First-principles data

Formula & Symmetry & System & Functional & Remark & Result \\
\hline
In/Cl co-substituted rutile TiO$_2$ (1 Ti-site In and 1 O-site Cl per 16 f.u.) & - & stress-free monoclinic cell (Cm), most stable ordering examined, axes of the rutile prototype with a ≤ b, constant-strain values for one domain at 0 K & LDA & the same calculation in r2SCAN+rVV10 missed its lab check; the rutile cell can't hold a distortion that may lower it; a very soft mode makes the permittivity uncertain along one axis; the cell is polar, so this may be a frozen ferroelectric's response; undoped rutile TiO2 comes out much too soft & static relative permittivity ε$_r$ (lowest principal value) 45.8; middle principal value of the diagonalised static permittivity tensor 123; ε$_{static}$ (largest eigenvalue) 388 \\
wurtzite GaN & P63mc & S on N's site next to a vacancy of Ga, in its lowest form at each charge & r2SCAN & the spin is unsure; not checked against measurements & lowest eigenvalue of the elastic dipole tensor in charge state +1, with the Fermi level at the VBM (positive for lattice expansion) 5.7 eV; elastic dipole tensor, middle principal component, q = +1, E$_F$ at VBM, positive if the defect expands the lattice 15.4 eV; largest principal elastic dipole component, q = +1, Fermi level referenced to and set at the VBM (positive sign for lattice dilation) 15.4 eV \\